ωB97M-V/SMD//B3LYP-D4 gives the aqueous cleavage of the Si-Si bond of SiF3-SiH2PH2 (a cluster model of phosphorus-doped silicon) by HF (3 further explicit waters, etchant at 1 mol/L, associative path) (remark: this method missed its lab check; the change with temperature is unreliable) a Δ‡G at 80 °C (greatest increase from the reactants or any preceding local minimum) of 115.9 kJ/mol and a common logarithm of the transition-state theory (TST) rate per bond per second in 1 molar etchant at 80 °C of -4.3.
HSE06 hybrid DFT predicts that the Si–Sn complex (Si_Hf–Sn_Hf) in monoclinic HfO₂ [P2₁/c] (charge -1, spin 1/2, about C1 symmetry, nucleus: Sn with 6 O at 2.05 to 2.44 Å, part of the defect and with the most spin) (remark: this charge is never the stable one; the isotropic part lacks core polarization) has a smallest-magnitude ¹¹⁹Sn A-tensor principal component of -22014 MHz, an A(¹¹⁹Sn) principal value (middle in magnitude) of -22039 MHz and a largest-magnitude principal value of the ¹¹⁹Sn hyperfine tensor of -22389 MHz.
DFT (PBEsol) predicts that a single Co atom adsorbed at a close-packed step of Ta(110) (remark: the same calculation in r2SCAN+rVV10 missed its lab check on barriers; functionals disagree on its spin) has an activation energy for adatom hopping on the upper terrace of 0.569 eV, a ledge diffusion barrier, hopping at the foot of the step of 0.540 eV, a step-edge crossing barrier for a downward hop, referenced to the adatom at the upper edge of 1.474 eV, an additional step-edge barrier for hopping down, taken as descent saddle energy minus terrace saddle energy of 0.908 eV, a step-down diffusion barrier via atomic exchange, relative to the upper-edge site of 0.596 eV and an E_ES (exchange), descent saddle relative to terrace saddle of 0.030 eV.
r2SCAN meta-GGA predicts that BP (space group F-43m) doped with C to 2.7×10²¹ cm⁻³ (6.25% substitution of B) (neutral dopants on a regular lattice, r2SCAN cell of the dopant-free crystal, SOC off) (remark: not checked against measurements) has an impurity scattering potential for electrons (rms matrix element times cell volume) at q = 1.39 Å⁻¹ and 0.10 eV from the conduction band edge of 62 eV Å³.
RPBE at r2SCAN's lattice gives Li on Ga's site in wurtzite GaN [P63mc] (charge -2, C3v symmetry) a mean Li–N distance (defect Li to 4 N neighbours) of 1.997 angstrom.
HSE06 on r2SCAN geometries predicts that cubic BN (F-43m) with Si on 3.12% of the N sites (2.7×10²¹ cm⁻³) (periodic array of neutral dopants, at the undoped r2SCAN lattice, site symmetry 3m, no spin-orbit coupling) (remark: not checked against measurements; another form is close in energy, and other methods may prefer it) has a fraction of the conduction band edge state on silicon of 4.1 % and a minority-minus-majority spin splitting of the conduction band minimum (CBM) of 0.036 eV.
r2SCAN ΔSCF on r2SCAN+rVV10 geometries predicts that an O atom (in C9H17N2O3Zr; bonded to H and O; donating an H bond to O) of the adsorbed product of the step O-Zr(C5H5)(NMe2)2* + O3 → O-Zr(C5H5)(NMe2)(NMeCH2-OOOH)* (earlier: ZrCp(NMe2)3 binds at O-H and loses NMe2 as HNMe2) on hydroxylated α-cristobalite SiO₂(101) (single silanols, 4.9 OH/nm²) (θ = 0.61 nm⁻²) (remark: its lab check passed, but had no case like this; the product may have lower forms) has an O 1s core-level shift excluding final-state screening, relative to the same line of the substrate of 1.37 eV.
rev-vdW-DF2//r2SCAN+rVV10 gives the ligand transfer F* + TiCl4 → Cl* + TiFCl3, which hands Cl to the added Al atom (originally bonded to 5 F; already with 2 Cl in place of as many F) on defective α-AlF₃(011̄2) surface with one AlF₃ added as an ad-unit (surface unit cell of 1.92 nm²) (remark: not checked against measurements; other bonds change too) a reaction energy to the adsorbed products, referenced to the separated reactants, excluding desorption of -0.96 eV.
DFT-LDA predicts that the perovskite compound GdScO₃ (single-domain (110) film, -2% biaxial epitaxial strain, Pnma, a_pc ≤ b_pc, at 0 K and constant strain) (remark: not checked against measurements) has a Tr(ε_static)/3 of 24.1, an out-of-plane static κ of 21.7, a static dielectric tensor component ε_aa of 23.8, a static permittivity in the b direction of 23.8 and a zero-frequency relative permittivity for E ∥ c of 24.8.
HSE06 hybrid DFT predicts that vanadium substituting for Ti in rutile (TiO₂) (charge -1, spin 1, about D2h symmetry, nucleus: V with 6 O at 2.00 to 2.01 Å, part of the defect and with the most spin) (remark: transition-metal guests' couplings missed their lab check; the orbital term is left out, and may be large) has a Fermi contact contribution to the ⁵¹V hyperfine coupling of -122 MHz and a b(⁵¹V) (A_∥ = a + 2b) of 30.8 MHz.
PBEsol on HSE06 geometries predicts that the F–La complex (F_O–La_Hf) in ordered Hf₀.₅Zr₀.₅O₂ [Pc] (polar orthorhombic polymorph, (001) planes occupied alternately by hafnium and zirconium, net charge -1, electron spin 1/2, at the oxygen position averaging 2.11 Å from 1 Hf and 2 Zr, symmetry close to C1) has a total spin population on the F atoms of 0.01 electrons, a total spin population on the Hf atoms of 0.17 electrons, a total spin population on the La atoms of 0.01 electrons, a total spin population on the O atoms of 0.32 electrons and a total spin population on the Zr atoms of 0.49 electrons.
DFT (PBEsol) gives rock-salt CaO with 1 Zn for Ca in 16 formula units (stress-free, space group Im-3m, pseudocubic axes a ≤ b ≤ c, single domain at 0 K and fixed strain) (remark: the same calculation in r2SCAN+rVV10 missed its lab check; a very soft mode makes the permittivity uncertain along one axis; functionals give different space groups) a Tr(ε_static)/3 of 83.9, a static dielectric tensor component ε_aa of 83.9, a static permittivity in the b direction of 83.9 and a zero-frequency relative permittivity for E ∥ c of 83.9.
RPBE on r2SCAN geometries predicts that vacancy-mediated In diffusion in RhAl [Pm3̄m] (Rh-site species + V_Rh pair, chemical-potential range cut off by elemental precipitation or spontaneous vacancies, stability against other compounds not imposed) (remark: the same calculation in r2SCAN missed its lab check; may not be converged with the cell's size; an upper bound; diffusion in real samples may be far faster) has a diffusion activation energy at the equilibrium vacancy concentration under Rh-rich conditions of 4.39 eV and a diffusion activation energy at the equilibrium vacancy concentration under Al-rich conditions of 2.81 eV.
HSE06 hybrid DFT gives substitutional OH at the Te site in a freestanding GaTe monolayer (remark: such sites, shapes and spins missed their lab check) a net spin polarization N_↑ − N_↓ in the +1 charge state of 0.0 μ_B, a net spin polarization N_↑ − N_↓ in the 0 charge state of 1 μ_B and a net spin polarization N_↑ − N_↓ in the -1 charge state of 0.0 μ_B.
LAK on r2SCAN geometries gives an O atom (bonded to 2 In and 1 Ga at 1.85 to 2.21 Å) in amorphous indium gallium zinc oxide with an atomic ratio of In:Ga:Zn = 2:3:1 (defect-free, melt-quenched sample 3) (remark: such values missed their lab check; a learned potential made the glass) a ¹⁷O NMR quadrupolar coupling parameter C_Q of 4.30 MHz.
PBEsol on HSE06 geometries gives the N–Si complex (N_O–Si_La) in A-La₂O₃ (charge +1, spin 1/2, on the O site with 6 La at a mean 2.73 Å, about Cs symmetry, nucleus: La with 6 O at 2.35 to 2.88 Å and 1 N at 2.75 Å, 2.75 Å from the atom with the most spin, mean of 2 alike) (remark: this charge is never the stable one) a Voronoi spin population of the atom of -0.002 electrons.